Calculated properties

1. Ti2CoNi [Amm2, #38]: optB88-vdW theoretical band gap 0.0 eV
2. SrSn2Te3 [P-3m1, #164], (11-20) surface, thickness t = 11.3 Å: LDA theoretical band gap 0.4 eV
3. ZrNiGe [Pnma, #62], (010) surface, thickness t = 7.7 Å: HSE06 theoretical band gap 0.0 eV
4. Sr4In3AuN4 [I4mm, #107]: HSE06 theoretical band gap 0.0 eV
5. YAlN2 [Pna2_1, #33]: r2SCAN theoretical band gap 2.8 eV
6. PtNi2 [C2/m, #12]: N12 theoretical band gap 0.0 eV
7. Mn2TiS4 [Cm, #8], (010) surface, thickness t = 4.8 Å: HSE06 (remark: doubtful) theoretical band gap 0.5 eV
8. CsKS2 [Imm2]: optB88-vdW theoretical band gap 1.6 eV
9. Pt3Ag5 [P4/mmm], (110) surface, 7.9 Å film: HSE06 theoretical band gap 0.0 eV
10. Ti8HfVGe6 [I-42m, #121]: r2SCAN theoretical band gap 0.0 eV
11. Cu2Sn3 [P6_3/mmc, #194], (0001) surface, thickness t = 18.8 Å: HSE06 theoretical band gap 0.0 eV
12. CaPdAg [Imma, #74]: HSE06 theoretical band gap 0.0 eV
13. InGaAlAsSb2 [P1]: PBEsol theoretical band gap 0.3 eV
14. SrZrAs2O8 [C2/m, #12]: r2SCAN50 theoretical band gap 9.1 eV
15. CsScCdBr6 [P312, #149], (11-20) surface, thickness t = 14.0 Å: HISS theoretical band gap 4.7 eV
16. Au8InSn2 [C2/m, #12], (100) surface, thickness t = 22.1 Å: HSE06 theoretical band gap 0.0 eV
17. α-lithium oxide, (311) surface, thickness t = 9.7 Å: HISS theoretical band gap 4.5 eV; vs experimental value: bulk Li2O (Fm-3m): band gap 8.0 eV (single crystal)
18. Co2Ni [I4/mmm, #139], (110) surface, thickness t = 6.9 Å: PBEsol theoretical band gap 0.0 eV
19. CrPd8 [I4/mmm], (100) surface, 4.1 Å film: HSE06 (remark: not the ground state) theoretical band gap 0.0 eV
20. ScTiIr [Pnma], (001) surface, 7.7 Å film: PBEsol+DMFT theoretical band gap 0.0 eV
21. Zr3Al2 [P4_2/mnm, #136], (100) surface, thickness t = 15.2 Å: vdW-DF2 theoretical band gap 0.0 eV; vs experimental value: bulk Zr3Al2 (P42/mnm): band gap 0 eV (metallic, no gap)
22. La2Ti2O7 [C2/m], (110) surface, 17.3 Å film: HISS theoretical band gap 6.1 eV; vs experimental value: bulk La2Ti2O7 (monoclinic perovskite, P21): band gap 3.8 eV
23. Pt2Ni [I4/mmm, #139]: HSE06 theoretical band gap 0.0 eV
24. Zr6PdIn [I4/mmm, #139], (100) surface, thickness t = 4.4 Å: HSE06 theoretical band gap 0.0 eV
25. AgBF5 [P4/n, #85]: HSEsol theoretical band gap 0.0 eV
26. Ca3Zn [Pnma, #62], (100) surface, thickness t = 3.9 Å: N12 theoretical band gap 0.0 eV
27. K2PbSn2Se4 [C2/m, #12], (010) surface, thickness t = 4.2 Å: PBEsol theoretical band gap 1.2 eV
28. Y3NiZn2Al3 [P-62m, #189], (10-10) surface, thickness t = 6.0 Å: HISS theoretical band gap 0.0 eV
29. Ca2Pd6Sb [C2/m, #12], (100) surface, thickness t = 19.0 Å: HSE06 theoretical band gap 0.0 eV
30. ScMoC2 [P6_3/mmc, #194]: r2SCAN+rVV10 theoretical band gap 0.0 eV
31. CsRbCdPb [Ama2, #40]: HSE06 theoretical band gap 0.5 eV
32. FePt5 [P4/mmm, #123]: HSE06 theoretical band gap 0.0 eV